Crystal	System	Functional	Remark	Result
amorphous GaZnO_x (Ga/Zn = 1/1)	O atom (bonded to 1 Ga and 3 Zn; 2.82 Å from the defect) at an O vacancy (charge 0; the missing O was bonded to 2 Ga and 1 Zn; nearest metals Zn at 1.5 Å, Ga at 1.6 Å, Ga at 2.5 Å, Zn at 3.0 Å and Ga at 3.3 Å)	HSE06 on r²SCAN geometries	such values missed their lab check; a learned potential made the glass; the sign means little, as η is near 1	quadrupole coupling C_Q of ¹⁷O 1.32 MHz
a-In–Ga–Zn–O with cation ratio In:Ga:Zn = 4:1:1	O atom (bonded to 3 In; 3.10 Å from the defect) at an O vacancy holding one H (charge -1; as H on metal; the missing O was bonded to 4 In; nearest metals In at 1.9 Å, In at 1.9 Å, In at 2.2 Å, In at 2.7 Å and In at 3.9 Å)	r2SCAN	such values missed their lab check; a learned potential made the glass; it may ionize in a larger cell; metals trap two of the electrons, and in HSE06 such forms are almost never as stable as charge +1	quadrupole coupling C_Q of ¹⁷O 5.12 MHz; field-gradient asymmetry η 0.33